First-principles data

We ran transition-state theory on optB88-vdW//r²SCAN+rVV10 on the reaction MoCl5 → MoCl4* + Cl* at a full inhibitor layer of butyl(dimethylamino)dimethylsilane (bound by SiMe2(nBu)(NMe2) + H* → SiC6H15* + C2H7N; 2.7 per nm²), less one molecule per cell, on a-Al₂O₃ slab with 7.2 surface OH per nm² (1.11 nm² supercell, gas pressure 10 Pa) (remark: not checked against measurements; an unconfirmed saddle; one patch of a glass that a learned potential made; the product can fall back, so it assumes a further step that takes 1 s; the reference layer relaxed to a lower form; the slab has a lower form; with estimated vibrations) and found that its log10 of the net rate per site in s⁻¹, ignoring competing reactions (250 °C) is -6.7, its log10 of the net rate per site in s⁻¹, ignoring competing reactions (400 °C) is -8.3 and its log10 of the net rate per site in s⁻¹, ignoring competing reactions (550 °C) is -9.3.
We ran transition-state theory on rev-vdW-DF2//r²SCAN+rVV10 on the reaction HfCp(NMe2)3 → Hf(C5H5)(NMe2)2* + NMe2* (HfCp(NMe2)3 = (cyclopentadienyl)tris(dimethylamido)hafnium) at a full inhibitor layer of acetylacetone (enol) (bound by Hacac → C5H7O2* + ½ H2; 2.7 per nm²) on clean (110) facet of W (1.48 nm² supercell, gas pressure 10 Pa) (remark: not checked against measurements; from a constrained structure, not a true saddle; the final products' energy is unknown; with estimated vibrations) and found that its log10 of the net rate per site in s⁻¹, ignoring competing reactions (150 °C) is -72.5, its log10 of the net rate per site in s⁻¹, ignoring competing reactions (250 °C) is -60.0 and its log10 of the net rate per site in s⁻¹, ignoring competing reactions (350 °C) is -51.5.